Calculated properties

When gaseous SnMe3(NiPr2)⁻ (doublet, anion of: (diisopropylamido)trimethyltin) is calculated with ωB97X-D3(BJ) (remark: the ion is at best metastable), the shortest center-to-ligand Sn-C distance is 2.190 Å, the maximum centre-to-ligand Sn–C distance is 2.296 Å, the Sn–N distance is 2.269 Å, the smallest angle subtended at tin by two bonded carbon atoms is 94 deg, the largest C–Sn–C bond angle is 100 deg and the smallest ∠(C–Sn–N) is 91 deg.